compound, system, functional, result
gaseous GaMeI2⁺, "doublet, cation of: diiodo(methyl)gallium", ωB97X-D3(BJ), Hirshfeld charge on the Ga atom 0.54 e; Hirshfeld charge on the methyl ligand 0.05 e; Hirshfeld charge on each I atom 0.20 e; Hirshfeld spin population on the Ga atom 0.01; Hirshfeld spin population on the methyl ligand 0.00; Hirshfeld spin population on each I atom 0.50
gaseous GaMe(iBu)⁻, "singlet, anion of: isobutyl(methyl)gallium", ωB97X-D3(BJ), Hirshfeld charge on the Ga atom -0.17 e; Hirshfeld charge on the methyl ligand -0.38 e; Hirshfeld charge on the isobutyl ligand -0.44 e
gaseous GaMe2(NSi2H6)⁺, "doublet, cation of: (disilylamido)dimethylgallium", ωB97X-D3(BJ), Hirshfeld charge on the Ga atom 0.62 e; Hirshfeld charge on each methyl ligand -0.03 e; Hirshfeld charge on the disilylamido ligand 0.43 e; Hirshfeld spin population on the Ga atom 0.02; Hirshfeld spin population on each methyl ligand 0.02; Hirshfeld spin population on the disilylamido ligand 0.93
gaseous GaCl3(CO)⁻, "doublet, anion of: carbonyltrichlorogallium", ωB97X-D3(BJ), Hirshfeld charge on the Ga atom 0.35 e; Hirshfeld charge on each Cl atom -0.34 e; Hirshfeld charge on the carbonyl ligand -0.34 e; Hirshfeld spin population on the Ga atom 0.16; Hirshfeld spin population on each Cl atom 0.02; Hirshfeld spin population on the carbonyl ligand 0.76
gaseous GaMe(NMe2), name: (dimethylamido)(methyl)gallium, ωB97X-D3(BJ), Hirshfeld charge on the Ga atom 0.32 e; Hirshfeld charge on the methyl ligand -0.14 e; Hirshfeld charge on the dimethylamido ligand -0.18 e; Hirshfeld spin population on the Ga atom 0.75; Hirshfeld spin population on the methyl ligand 0.16; Hirshfeld spin population on the dimethylamido ligand 0.09
gaseous GaH2(OSiMe3)⁺, "doublet, cation of: dihydrido(trimethylsiloxo)gallium", ωB97X-D3(BJ), Hirshfeld charge on the Ga atom 0.62 e; Hirshfeld charge on each lone H on the central Ga -0.08 e; Hirshfeld charge on the trimethylsiloxo ligand 0.54 e; Hirshfeld spin population on the Ga atom 0.00; Hirshfeld spin population on each lone H on the central Ga 0; Hirshfeld spin population on the trimethylsiloxo ligand 0.99
gaseous Ga(OSiH3)⁺, "doublet, cation of: (siloxo)gallium", ωB97X-D3(BJ), Hirshfeld charge on the Ga atom 0.98 e; Hirshfeld charge on the siloxo ligand 0.02 e; Hirshfeld spin population on the Ga atom 0.74; Hirshfeld spin population on the siloxo ligand 0.26
gaseous GaCl2(NC4H8)⁺, "doublet, cation of: dichloro(pyrrolidino)gallium", ωB97X-D3(BJ), Hirshfeld charge on the Ga atom 0.64 e; Hirshfeld charge on each Cl atom -0.09 e; Hirshfeld charge on the pyrrolidino ligand 0.54 e; Hirshfeld spin population on the Ga atom 0.04; Hirshfeld spin population on each Cl atom 0.00; Hirshfeld spin population on the pyrrolidino ligand 0.96
gaseous GaF, name: gallium monofluoride, ωB97X-D3(BJ), Hirshfeld charge on the Ga atom 0.35 e; Hirshfeld charge on the F atom -0.35 e
gaseous GaH2Br⁺, "doublet, cation of: bromodihydridogallium", ωB97X-D3(BJ), Hirshfeld charge on the Ga atom 0.66 e; Hirshfeld charge on each H atom -0.03 e; Hirshfeld charge on the Br atom 0.39 e; Hirshfeld spin population on the Ga atom 0.02; Hirshfeld spin population on each H atom 0.02; Hirshfeld spin population on the Br atom 0.94
gaseous GaH3(py)⁺, "doublet, cation of: trihydrido(pyridine)gallium", ωB97X-D3(BJ), Hirshfeld charge on the Ga atom 0.51 e; least positive Hirshfeld charge on one lone H on the central Ga -0.07 e; most positive Hirshfeld charge on one lone H on the central Ga 0.02 e; Hirshfeld charge on the pyridine ligand 0.52 e; Hirshfeld spin population on the Ga atom 0.32; lowest Hirshfeld spin population on one lone H on the central Ga -0.01
gaseous Ga(CH2tBu)Cl2, name: dichloro(neopentyl)gallium, ωB97X-D3(BJ), Hirshfeld charge on the Ga atom 0.50 e; Hirshfeld charge on the neopentyl ligand -0.05 e; Hirshfeld charge on each Cl atom -0.22 e